Calculated properties

## trigonal CGePbSn [P3m1]
DFT (PBE) results
remark: doubtful
density of electronic states g(E) within roughly 0.4 eV on either side of the Fermi level: 0.339 states/eV per atom

## orthorhombic FeO$_{4}$Se [Cmcm]
DFT (r2SCAN) results
remark: not the ground state
magnetic moment: 0.67 μ_B/atom

## VMoO5 [I4mm]
vdW-DF-C09 results
E$_{form}$: -2.15 eV/atom

## monoclinic ordered W$_{0.5}$Mo$_{0.5}$O$_{3}$ [P2$_{1}$], (001) in-plane biaxial strain of +1%
SevenNet-0 (machine-learned potential) results
remark: doubtful
average volume per atom: 14.7 Å^3/atom

## η-Hf3N2 [R-3m], -2% biaxial strain in the (0001) plane
rev-vdW-DF2 results
average volume per atom: 13.4 Å^3/atom

## monoclinic ordered Sc$_{0.75}$In$_{0.25}$N [C2/m]
DFT (PBE) results
static dielectric constant: 50.0

## rhombohedral C$_{2}$Hf$_{4}$N$_{3}$Ta [R$\bar{3}$m]
TPSS results
density of electronic states g(E) within roughly 0.2 eV on either side of the Fermi level: 0.282 states/eV per atom

## AgZn2InSe4 [Pm], -1.2% biaxial strain in the (001) plane
DFT (LDA) results
average volume per atom: 23.8 Å^3/atom

## trigonal ordered Ge$_{0.875}$Sn$_{0.125}$ [P3m1], (0001) in-plane biaxial strain of +2%
DFT (LDA) results
ΔE vs. the undeformed cell: 8.350 meV atom⁻¹
average of the two in-plane principal stresses (tension taken as positive): 2.805 GPa

## AlB3As4 [Imm2]
DFT (LDA) results
computed E$_{g}$: 0.38 eV

## rhombohedral C$_{2}$SiZr [R3m]
PET-MAD-S 1.6 (machine-learned potential) results
remark: doubtful: the cell is unstable against strain in DFT
isotropic shear modulus μ (Hill approximation): 62.28 GPa
Young's modulus (Voigt–Reuss–Hill average): 165.0 GPa
elastic constant C$_{11}$: 274.4 GPa
elastic constant C$_{12}$: 74.72 GPa
elastic constant C$_{13}$: 94.44 GPa
elastic constant C$_{33}$: 346.7 GPa

## hexagonal Li$_{8}$O$_{6}$Si [P6$_{3}$cm]
DFT (PBEsol) results
E$_{form}$: -2.23 eV/atom

## hexagonal MoNbSe$_{8}$W$_{2}$ [P$\bar{6}$m2], -4.5% biaxial strain parallel to (0001), zero out-of-plane strain
DFT (PBE) results
density of electronic states g(E) within roughly 0.4 eV on either side of the Fermi level: 0.257 states/eV per atom

## monoclinic GeO$_{16}$TiZr$_{6}$ [C2], (001) in-plane biaxial strain of -2.4%
rigid-ion Morse (force field) results
ΔE vs. the undeformed cell: 18.79 meV atom⁻¹
average of the two in-plane principal stresses (tension taken as positive): -10.86 GPa

## WP2 [C2/m], -1.2% uniaxial strain along [001]
PET-MAD-S 1.6 (machine-learned potential) results
ΔE vs. the undeformed cell: 2.134 meV atom⁻¹
uniaxial stress (+ tensile, − compressive): -3.757 GPa

## tetragonal Cu$_{3}$O$_{4}$V [I$\bar{4}$2m]
DFT (PBE) results
E$_{form}$: -1.18 eV/atom